| Compound | Space group | Case | Theory | Remark | Result |
|---|---|---|---|---|---|
| CCo₃Rh | Pm3̄m | using the RhCo₃N cell parameters | HSE06 | - | total magnetic moment per atom 1.40 μB/atom |
| Ag₂CaGe₂Sc | P3̄m1 | - | LDA | - | electronic density of states near the Fermi level (within about 0.2 eV) 0.418 states/eV per atom |
| B₂GaIn₂N₅ | Cm | - | PBEsol | - | electron band mass 0.22 m_0 |
| IrO₄Ti | Cmmm | - | HSE06 | - | calculated E_gap 0.00 eV |
| TlBiS | C2/m | - | rev-vdW-DF2 | - | electronic density of states near the Fermi level (within about 0.2 eV) 0.434 states/eV per atom |
| CGaHfTa | P3̄m1 | - | LDA | doubtful: it includes the strain energy of another functional's geometry | formation enthalpy -0.72 eV/atom |
| Pt₂S₂Se₄Ti | P3̄m1 | +2% (0001) biaxial strain | rev-vdW-DF2 | - | electronic density of states near the Fermi level (within about 0.2 eV) 0.435 states/eV per atom; strain energy 7.497 meV/atom; direction-averaged in-plane stress σ_ip (positive for tension) 2.931 GPa |
| ordered Ba₀.₂₅Ca₀.₇₅O | Cmmm | under an applied pressure of 1.5 GPa | HSE06 | - | atomic volume 15.5 Å³/atom |